PbCr2SeO8 (Cmmm) | r2SCAN+U | shear elastic modulus: 99 GPa | Young's modulus of elasticity: 254 GPa
lithium orthozirconate (Li₄ZrO₄) (No. 63) | r2SCAN meta-GGA | degree of cancellation of the positive thermal expansivity contribution by negative-γ phonon modes at T = 300 K (r2SCAN meta-GGA): 5 % | direction-averaged CLTE at 300 K (full QHA with r2SCAN): 16.6 ppm/K | product of the modulus of elasticity E and the squared mean coefficient of linear thermal expansion at 300 K from r²SCAN: 25.2 J/(m³ K²)